| Formula | Space group | Theory | Result |
|---|---|---|---|
| GaScY | #62 | r²SCAN | field gradient Vzz (Ga) -1.86 ×10²¹ V/m²; field gradient's asymmetry (Ga) 0.24; quadrupole coupling size (Ga) 7.69 MHz; highest NQR line (Ga) 3.88 MHz |
| Ca2Y3Si3O13 | P63/m | r²SCAN | volume 12.4 Å³/atom |